formula & space group & case & method & CBM depth below vacuum [eV] \\
\hline
ULa2O6 & P-3m1 & (11-20) surface, 5.9 Å film & MGGAC & 3.94 \\
K$_{2}$MgH$_{3}$F(1 0 0) surface & Immm, #71 & 9.9-Å-thick slab & LDA & 0.98 \\
cadmium diarsenide (CdAs$_{2}$) & Pna2$_{1}$, #33 & (1 1 0) facet, 9.9-Å-thick slab & SCAN & 3.60 \\
rubidium calcium tin selenide (Rb$_{2}$CaSn$_{2}$Se$_{4}$) & C2/m, #12 & (0 1 0) facet, 8.3-Å-thick slab & HSE12s & 2.77 \\
Ga$_{5}$AlP$_{4}$As$_{2}$(0 1 0) surface & Cm, #8 & 11.7-Å-thick slab & LDA & 4.45 \\
magnesium cadmium zinc selenide (MgCdZnSe$_{3}$) & Imm2, #44 & (0 1 0) facet, 4.2-Å-thick slab & r²SCAN & 3.47 \\
lithium zinc phosphate (LiZnPO$_{4}$) & I$\bar{4}$, #82 & (1 0 0) facet, 9.5-Å-thick slab & r²SCAN & 3.47 \\
ordered Tl$_{2}$S$_{0.5}$Se$_{0.5}$(0 1 0) surface & C2/m, #12 & 4.4-Å-thick slab & r²SCAN & 3.08 \\
potassium lead tin selenide (K$_{2}$PbSn$_{2}$Se$_{4}$) & C2/m, #12 & (0 1 0) facet, 8.3-Å-thick slab & MS1 & 2.43 \\
CaHOF(1 0 0) surface & Pmn2$_{1}$, #31 & 10.6-Å-thick slab & HISS & 1.04 \\
beryllium cadmium selenide (Be$_{2}$CdSe$_{3}$) & Fdd2, #43 & (0 1 0) facet, 11.6-Å-thick slab & r²SCAN & 3.09 \\
ordered Cd$_{0.8}$Hg$_{0.2}$S$_{0.8}$Se$_{0.2}$(0 1 0) surface & Imm2, #44 & 8.3-Å-thick slab & TASK & 3.66 \\
strontium technetium oxide (SrTcO$_{3}$) & - & (110)-oriented film, around 10 Å in thickness, indices relative to the ordered structure's axes & LDA & 3.55 \\
NaYSSe & R3m & (11-20) surface, 4.0 Å film & HSE06 & 2.37 \\
Cd$_{4}$FeOSe$_{4}$(1 0 0) surface & I$\bar{4}$, #82 & 4.5-Å-thick slab & r²SCAN+rVV10 & 5.20 \\
ordered CdSe$_{0.2}$Te$_{0.8}$(0 1 0) surface & Imm2, #44 & 11.3-Å-thick slab & PBEsol+D3 & 3.98 \\
orthorhombic silver aluminate(1 0 0) surface & - & 8.0-Å-thick slab & LDA & 4.87 \\
ordered CdS$_{0.75}$Se$_{0.25}$(0 1 0) surface & C2/m, #12 & 7.7-Å-thick slab & LDA & 5.23 \\
chalcopyrite In$_{0.5}$Ga$_{0.5}$Sb(1 1 0) surface & - & 13.4-Å-thick slab & HSE06 & 3.79 \\
S1 Sb2 Se1 Te1 & No. 12 & ultrathin sheet, 1 layer & rVV10 & 4.83 \\
ordered Cd$_{0.8}$Hg$_{0.2}$Se$_{0.4}$Te$_{0.6}$(0 1 0) surface & R3m, #160 & 4.5-Å-thick slab & r²SCAN & 3.51 \\
celestite (strontium sulfate) & - & (0 0 1) facet, 3.4-Å-thick slab & HSEsol & 1.86 \\
titanium tungsten oxide (TiWO$_{5}$) & Cm, #8 & (0 1 0) facet, 9.4-Å-thick slab & MS0 & 5.22 \\
Cd$_{6}$Se$_{5}$Te(10$\bar{1}$0) surface & P31m, #157 & 6.5-Å-thick slab & N12 & 3.71 \\
strontium lead selenide (SrPbSe$_{2}$) & P4/mmm, #123 & (1 1 0) facet, 18.4-Å-thick slab & HSE06 & 2.84 \\
BaCdOS(11$\bar{2}$0) surface & P6$_{3}$mc, #186 & 4.2-Å-thick slab & PBEsol & 2.17 \\
manganese chromium oxide (MnCr$_{2}$O$_{8}$) & P$\bar{3}$, #147 & freestanding sheet, 2-layer & rVV10 & 7.37 \\
CdZnSSe & Pmn21 & (100) surface, 8.1 Å film & r²SCAN+D4 & 3.81 \\
zirconium disulfide (ZrS$_{2}$) & R$\bar{3}$m, #166 & freestanding sheet, 1 ML & LDA & 5.53 \\
ordered Hg$_{0.6}$Zn$_{0.4}$Te(1 0 0) surface & C2, #5 & 10.0-Å-thick slab & r²SCAN & 3.97 \\
ordered Ge$_{0.5}$Si$_{2.5}$C(11$\bar{2}$0) surface & P3m1, #156 & 6.7-Å-thick slab & mBEEF & 4.71 \\
ordered Mg$_{0.4}$Hg$_{0.2}$Zn$_{0.4}$Se(1 0 0) surface & I$\bar{4}$m2, #119 & 6.2-Å-thick slab & r²SCAN & 3.83 \\